Relaxed structures from a DFT study of atomic I adsorbed on Si-terminated IrSi(011) (axes b < a < c) precovered with 19.1 Ir per nm²

They can include metastable forms and reference structures, such as a clean host or a free molecule. Learned potentials proposed many of the starting structures, and made any amorphous part.

A slab (IIr78Si48), relaxed in rev-vdW-DF2 with the first 48 atoms held:
127
Lattice="13.176 0 0 -5.5698 11.9409 0 0 0 25" pbc="T T F"
Si 6.923 2.416 6
Si -0.296 2.818 6
Si 2.237 5.401 6
Si 8.194 5.803 6
Si -2.449 8.386 6
Si 3.507 8.788 6
Si 6.04 11.371 6
Si -1.179 11.774 6
Ir 0.398 0.6 6.788
Ir 4.62 2.107 6.788
Ir 8.888 3.585 6.788
Ir -0.066 5.092 6.788
Ir 4.201 6.571 6.788
Ir 8.423 8.078 6.788
Ir -0.485 9.556 6.788
Ir 3.737 11.063 6.788
Ir 6.696 0.194 7.05
Ir 10.963 1.672 7.05
Ir 2.009 3.179 7.05
Ir 6.277 4.657 7.05
Ir -2.677 6.164 7.05
Ir 1.59 7.643 7.05
Ir 5.812 9.15 7.05
Ir -3.096 10.628 7.05
Si 2.703 0.961 7.837
Si 8.66 1.364 7.837
Si 11.193 3.947 7.837
Si 3.973 4.349 7.837
Si 6.506 6.932 7.837
Si -0.713 7.334 7.837
Si 1.82 9.917 7.837
Si 7.777 10.319 7.837
Si 12.434 0.724 8.916
Si 5.215 1.126 8.916
Si 7.747 3.709 8.916
Si 0.528 4.111 8.916
Si 3.061 6.694 8.916
Si 9.018 7.096 8.916
Si -1.625 9.68 8.916
Si 4.331 10.082 8.916
Ir 10.131 0.415 9.704
Ir 1.222 1.894 9.704
Ir 5.444 3.401 9.704
Ir 9.712 4.879 9.704
Ir 0.758 6.386 9.704
Ir 5.025 7.864 9.704
Ir -3.929 9.371 9.704
Ir 0.339 10.849 9.704
Ir 7.538 1.542 9.919
Ir -1.838 7.504 9.91
Ir 2.862 4.493 9.985
Ir 7.095 5.94 9.956
Ir 2.435 8.986 10.046
Ir 6.665 10.466 9.958
Ir -2.284 11.911 9.954
Ir -1.362 3.012 10.063
Si -1.221 5.344 10.745
Si 2.578 11.322 10.733
Si 3.527 2.253 10.815
Si 9.507 2.655 10.824
Si 4.838 5.625 10.831
Si 7.343 8.225 10.787
Si 0.123 8.632 10.802
Si -4.55 11.598 10.839
Si 8.594 5.058 11.743
Si -0.792 11.048 11.732
Si 0.134 2.016 11.841
Si 1.369 5.419 11.828
Si 3.912 7.996 11.822
Si -3.28 8.578 11.849
Si 5.181 11.416 11.827
Si 6.088 2.611 11.856
Ir 6.81 0.41 12.587
Ir 2.091 3.269 12.646
Ir -2.552 6.372 12.574
Ir 1.542 7.675 12.62
Ir 5.883 9.216 12.554
Ir 10.923 1.716 12.683
Ir -0.59 4.206 12.712
Ir 3.214 10.189 12.688
Ir 8.258 2.849 12.846
Ir 6.327 4.913 12.784
Ir -1.111 8.811 12.83
Ir -3.061 10.877 12.767
Ir 4.251 1.46 12.939
Ir 3.635 5.826 12.907
Ir 8.067 7.43 12.907
Ir 7.424 11.773 12.925
Si 8.902 0.646 13.723
Si -0.477 6.628 13.736
Si 4.439 3.664 13.772
Si 8.269 9.609 13.788
Si 5.865 7.049 13.871
Si 2.111 1.034 14.02
Si 1.269 9.7 13.988
Si 10.669 3.715 14.088
Ir 8.8 5.112 14.117
Ir -0.605 11.072 14.099
Ir 0.068 2.156 14.389
Ir 3.822 8.158 14.409
Ir 11.089 0.588 15.093
Ir 1.725 6.574 15.069
Ir 6.112 10.012 15.117
Ir 2.269 4.021 15.209
Ir -0.174 4.747 15.245
Ir 3.638 10.693 15.244
Ir 6.757 2.241 15.296
Ir -2.643 8.249 15.322
Ir 6.47 5.043 15.522
Ir -2.996 10.989 15.515
Ir 4.042 5.837 15.791
Ir 1.258 11.501 15.942
Ir 4.589 0.801 15.962
Ir -2.523 5.526 15.967
Ir 8.423 6.75 16.023
Ir -5.408 11.832 16.034
Ir 8.899 1.283 16.083
Ir 4.598 3.333 16.071
Ir -0.474 7.295 16.073
Ir 6.011 7.644 16.093
Ir 1.7 8.938 16.1
Ir 8.343 9.264 16.118
Ir 11.11 2.947 16.241
Ir 2.243 1.696 16.278
Ir 8.643 3.849 16.357
Ir -0.777 9.862 16.363
I -0.014 1.773 17.888

A slab (IIr78Si48), relaxed in rev-vdW-DF2 with the first 48 atoms held:
127
Lattice="13.176 0 0 -5.5698 11.9409 0 0 0 25" pbc="T T F"
Si 6.923 2.416 6
Si -0.296 2.818 6
Si 2.237 5.401 6
Si 8.194 5.803 6
Si -2.449 8.386 6
Si 3.507 8.788 6
Si 6.04 11.371 6
Si -1.179 11.774 6
Ir 0.398 0.6 6.788
Ir 4.62 2.107 6.788
Ir 8.888 3.585 6.788
Ir -0.066 5.092 6.788
Ir 4.201 6.571 6.788
Ir 8.423 8.078 6.788
Ir -0.485 9.556 6.788
Ir 3.737 11.063 6.788
Ir 6.696 0.194 7.05
Ir 10.963 1.672 7.05
Ir 2.009 3.179 7.05
Ir 6.277 4.657 7.05
Ir -2.677 6.164 7.05
Ir 1.59 7.643 7.05
Ir 5.812 9.15 7.05
Ir -3.096 10.628 7.05
Si 2.703 0.961 7.837
Si 8.66 1.364 7.837
Si 11.193 3.947 7.837
Si 3.973 4.349 7.837
Si 6.506 6.932 7.837
Si -0.713 7.334 7.837
Si 1.82 9.917 7.837
Si 7.777 10.319 7.837
Si 12.434 0.724 8.916
Si 5.215 1.126 8.916
Si 7.747 3.709 8.916
Si 0.528 4.111 8.916
Si 3.061 6.694 8.916
Si 9.018 7.096 8.916
Si -1.625 9.68 8.916
Si 4.331 10.082 8.916
Ir 10.131 0.415 9.704
Ir 1.222 1.894 9.704
Ir 5.444 3.401 9.704
Ir 9.712 4.879 9.704
Ir 0.758 6.386 9.704
Ir 5.025 7.864 9.704
Ir -3.929 9.371 9.704
Ir 0.339 10.849 9.704
Ir 7.52 1.524 9.911
Ir -1.841 7.495 9.909
Ir -2.267 11.929 9.926
Ir -1.373 2.984 10.021
Ir 2.86 4.491 10.043
Ir 7.112 5.958 9.995
Ir 2.434 8.969 10.016
Ir 6.663 10.479 9.989
Si -1.203 5.302 10.686
Si 0.121 8.638 10.746
Si 2.561 11.308 10.724
Si 3.519 2.242 10.847
Si 9.481 2.64 10.8
Si 4.878 5.602 10.807
Si 7.318 8.254 10.759
Si -4.521 11.61 10.761
Si -0.782 11.052 11.738
Si 0.12 1.976 11.823
Si 8.549 4.972 11.775
Si 1.311 5.316 11.818
Si 3.881 7.936 11.806
Si -3.33 8.498 11.821
Si 5.13 11.316 11.8
Si 6.051 2.566 11.878
Ir -2.65 6.265 12.459
Ir 1.497 7.589 12.52
Ir 6.788 0.387 12.622
Ir 10.896 1.615 12.578
Ir 5.84 9.142 12.564
Ir -3.054 10.795 12.575
Ir 2.044 3.213 12.744
Ir -0.667 4.144 12.689
Ir -1.127 8.726 12.74
Ir 3.178 10.126 12.656
Ir 6.301 4.837 12.801
Ir 3.565 5.725 12.79
Ir 8.007 7.343 12.845
Ir 7.387 11.685 12.787
Ir 8.275 2.801 12.874
Ir 4.211 1.374 12.968
Si -0.531 6.508 13.607
Si 8.931 0.531 13.684
Si 4.352 3.608 13.773
Si 2.043 0.865 13.95
Si 5.834 6.968 13.861
Si 8.164 9.505 13.9
Si 1.247 9.559 13.922
Si 10.533 3.584 13.957
Ir -0.6 10.914 14.123
Ir 8.776 5.091 14.246
Ir -0.03 2.056 14.37
Ir 3.742 8.009 14.368
Ir -3.223 7.523 14.918
Ir 11.126 0.372 15.017
Ir 1.571 6.464 14.988
Ir -0.374 4.654 15.245
Ir 6.038 9.778 15.228
Ir -2.958 10.146 15.155
Ir 3.555 10.536 15.216
Ir 6.657 2.054 15.252
Ir 2.012 3.822 15.386
Ir 6.343 4.788 15.54
Ir -5.18 11.511 15.48
Ir 3.878 5.581 15.551
Ir -0.77 7.31 15.823
Ir 4.409 0.594 15.919
Ir 8.879 1.116 16
Ir 10.988 2.781 16.034
Ir 4.455 3.142 16.04
Ir 1.49 8.793 16.034
Ir 1.202 11.425 16.022
Ir 5.857 7.408 16.115
Ir 2.081 1.428 16.191
Ir 10.561 5.345 16.247
Ir 8.516 3.642 16.41
Ir 8.166 6.307 16.385
Ir 8.155 8.862 16.407
Ir -0.776 9.879 16.579
I -3.009 9.547 18.05

A slab (IIr78Si48), relaxed in rev-vdW-DF2 with the first 48 atoms held:
127
Lattice="13.176 0 0 -5.5698 11.9409 0 0 0 25" pbc="T T F"
Si 6.923 2.416 6
Si -0.296 2.818 6
Si 2.237 5.401 6
Si 8.194 5.803 6
Si -2.449 8.386 6
Si 3.507 8.788 6
Si 6.04 11.371 6
Si -1.179 11.774 6
Ir 0.398 0.6 6.788
Ir 4.62 2.107 6.788
Ir 8.888 3.585 6.788
Ir -0.066 5.092 6.788
Ir 4.201 6.571 6.788
Ir 8.423 8.078 6.788
Ir -0.485 9.556 6.788
Ir 3.737 11.063 6.788
Ir 6.696 0.194 7.05
Ir 10.963 1.672 7.05
Ir 2.009 3.179 7.05
Ir 6.277 4.657 7.05
Ir -2.677 6.164 7.05
Ir 1.59 7.643 7.05
Ir 5.812 9.15 7.05
Ir -3.096 10.628 7.05
Si 2.703 0.961 7.837
Si 8.66 1.364 7.837
Si 11.193 3.947 7.837
Si 3.973 4.349 7.837
Si 6.506 6.932 7.837
Si -0.713 7.334 7.837
Si 1.82 9.917 7.837
Si 7.777 10.319 7.837
Si 12.434 0.724 8.916
Si 5.215 1.126 8.916
Si 7.747 3.709 8.916
Si 0.528 4.111 8.916
Si 3.061 6.694 8.916
Si 9.018 7.096 8.916
Si -1.625 9.68 8.916
Si 4.331 10.082 8.916
Ir 10.131 0.415 9.704
Ir 1.222 1.894 9.704
Ir 5.444 3.401 9.704
Ir 9.712 4.879 9.704
Ir 0.758 6.386 9.704
Ir 5.025 7.864 9.704
Ir -3.929 9.371 9.704
Ir 0.339 10.849 9.704
Ir 7.52 1.52 9.906
Ir -1.837 7.498 9.908
Ir -2.269 11.922 9.941
Ir -1.38 2.979 10.025
Ir 2.859 4.489 10.042
Ir 7.109 5.947 9.968
Ir 2.435 8.972 10.016
Ir 6.668 10.484 9.984
Si -1.194 5.294 10.67
Si 7.33 8.24 10.734
Si 0.118 8.65 10.745
Si 2.564 11.312 10.728
Si 9.458 2.648 10.833
Si 4.876 5.607 10.786
Si -4.518 11.603 10.787
Si 3.527 2.237 10.853
Si 0.121 1.981 11.816
Si 8.552 4.994 11.806
Si 1.313 5.312 11.816
Si 3.88 7.949 11.801
Si -3.32 8.512 11.816
Si -0.783 11.039 11.751
Si 5.141 11.359 11.805
Si 6.076 2.571 11.877
Ir -2.635 6.239 12.428
Ir 1.485 7.593 12.509
Ir 5.886 9.165 12.543
Ir 6.825 0.42 12.626
Ir 10.888 1.657 12.612
Ir 2.059 3.206 12.738
Ir -0.648 4.13 12.675
Ir -1.137 8.728 12.745
Ir 3.205 10.131 12.653
Ir -3.076 10.806 12.659
Ir 6.296 4.84 12.767
Ir 3.569 5.736 12.771
Ir 8.036 7.341 12.828
Ir 7.387 11.738 12.828
Ir 4.235 1.371 12.973
Ir 8.293 2.873 12.956
Si -0.518 6.503 13.603
Si 8.96 0.564 13.701
Si 5.802 6.989 13.739
Si 8.153 9.561 13.725
Si 4.353 3.615 13.765
Si 2.046 0.892 13.949
Si 10.518 3.702 13.947
Si 1.286 9.547 13.941
Ir -0.542 10.923 14.119
Ir -0.032 2.056 14.399
Ir 8.797 5.243 14.357
Ir 3.701 8.003 14.371
Ir -2.969 7.615 14.788
Ir 11.138 0.396 15.048
Ir 1.575 6.426 14.97
Ir 6.637 2.027 15.238
Ir -0.432 4.67 15.245
Ir 5.93 9.723 15.202
Ir 3.546 10.561 15.218
Ir 1.97 3.793 15.386
Ir -2.898 10.184 15.369
Ir 6.32 4.74 15.472
Ir 3.863 5.527 15.532
Ir -5.207 11.362 15.519
Ir -0.676 7.328 15.856
Ir 8.191 8.722 15.944
Ir 4.414 0.514 15.972
Ir 8.877 1.108 16.027
Ir 10.975 2.833 16.004
Ir 4.407 3.069 16.018
Ir 5.842 7.334 15.996
Ir 1.581 8.766 16.047
Ir 1.241 11.407 16.063
Ir 2.067 1.379 16.18
Ir 8.475 3.611 16.327
Ir 10.556 5.47 16.327
Ir -0.723 9.866 16.522
Ir 7.985 6.177 16.746
I 9.788 6.589 18.622

A slab (IIr78Si48), relaxed in rev-vdW-DF2 with the first 48 atoms held:
127
Lattice="13.176 0 0 -5.5698 11.9409 0 0 0 25" pbc="T T F"
Si 6.923 2.416 6
Si -0.296 2.818 6
Si 2.237 5.401 6
Si 8.194 5.803 6
Si -2.449 8.386 6
Si 3.507 8.788 6
Si 6.04 11.371 6
Si -1.179 11.774 6
Ir 0.398 0.6 6.788
Ir 4.62 2.107 6.788
Ir 8.888 3.585 6.788
Ir -0.066 5.092 6.788
Ir 4.201 6.571 6.788
Ir 8.423 8.078 6.788
Ir -0.485 9.556 6.788
Ir 3.737 11.063 6.788
Ir 6.696 0.194 7.05
Ir 10.963 1.672 7.05
Ir 2.009 3.179 7.05
Ir 6.277 4.657 7.05
Ir -2.677 6.164 7.05
Ir 1.59 7.643 7.05
Ir 5.812 9.15 7.05
Ir -3.096 10.628 7.05
Si 2.703 0.961 7.837
Si 8.66 1.364 7.837
Si 11.193 3.947 7.837
Si 3.973 4.349 7.837
Si 6.506 6.932 7.837
Si -0.713 7.334 7.837
Si 1.82 9.917 7.837
Si 7.777 10.319 7.837
Si 12.434 0.724 8.916
Si 5.215 1.126 8.916
Si 7.747 3.709 8.916
Si 0.528 4.111 8.916
Si 3.061 6.694 8.916
Si 9.018 7.096 8.916
Si -1.625 9.68 8.916
Si 4.331 10.082 8.916
Ir 10.131 0.415 9.704
Ir 1.222 1.894 9.704
Ir 5.444 3.401 9.704
Ir 9.712 4.879 9.704
Ir 0.758 6.386 9.704
Ir 5.025 7.864 9.704
Ir -3.929 9.371 9.704
Ir 0.339 10.849 9.704
Ir 7.534 1.537 9.918
Ir 7.105 5.941 9.946
Ir -1.838 7.504 9.915
Ir -1.366 3.006 10.049
Ir 2.865 4.51 10.026
Ir 2.427 8.979 10.046
Ir 6.662 10.46 9.959
Ir -2.282 11.91 9.952
Si -1.231 5.339 10.74
Si 2.571 11.319 10.734
Si 3.53 2.248 10.819
Si 9.503 2.649 10.818
Si 4.87 5.627 10.8
Si 7.345 8.222 10.783
Si 0.12 8.633 10.81
Si -4.539 11.589 10.818
Si -0.784 11.042 11.737
Si 0.106 1.998 11.83
Si 8.587 5.039 11.754
Si 1.32 5.416 11.828
Si 3.882 7.98 11.801
Si -3.284 8.561 11.845
Si 5.157 11.375 11.815
Si 6.081 2.596 11.863
Ir 5.855 9.18 12.538
Ir 6.802 0.407 12.603
Ir 2.057 3.227 12.642
Ir -2.585 6.352 12.58
Ir 10.914 1.671 12.653
Ir -0.616 4.189 12.704
Ir 6.311 4.904 12.745
Ir 1.512 7.683 12.661
Ir 3.196 10.191 12.686
Ir 8.265 2.822 12.848
Ir 3.564 5.753 12.795
Ir -1.128 8.797 12.826
Ir -3.056 10.862 12.775
Ir 4.253 1.447 12.942
Ir 8.05 7.415 12.906
Ir 7.416 11.75 12.866
Si 8.906 0.585 13.746
Si -0.497 6.588 13.718
Si 4.413 3.663 13.778
Si 8.266 9.596 13.77
Si 2.041 1.029 13.896
Si 5.895 7.006 13.928
Si 10.61 3.684 14.013
Ir 8.761 5.088 14.145
Si 1.336 9.679 14.122
Ir -0.581 11.036 14.101
Ir 3.818 8.06 14.294
Ir -0.011 2.112 14.428
Ir 11.089 0.529 15.102
Ir 1.663 6.51 15.059
Ir 6.169 9.979 15.079
Ir 2.144 3.909 15.223
Ir 6.727 2.185 15.296
Ir -0.274 4.69 15.272
Ir -2.71 8.119 15.274
Ir 3.644 10.584 15.265
Ir 6.429 4.986 15.507
Ir -2.988 10.943 15.504
Ir 3.975 5.669 15.556
Ir 4.593 0.697 16.012
Ir 10.555 5.477 16.03
Ir 8.317 6.742 16.038
Ir 1.251 11.426 15.982
Ir -5.367 11.824 16.001
Ir 8.873 1.228 16.087
Ir 2.198 1.576 16.143
Ir 11.043 2.903 16.122
Ir 4.538 3.224 16.059
Ir -0.539 7.216 16.071
Ir 8.351 9.257 16.11
Ir 5.85 7.548 16.2
Ir 1.594 8.811 16.273
Ir -0.822 9.78 16.327
Ir 8.558 3.783 16.388
I 3.991 9.04 17.63
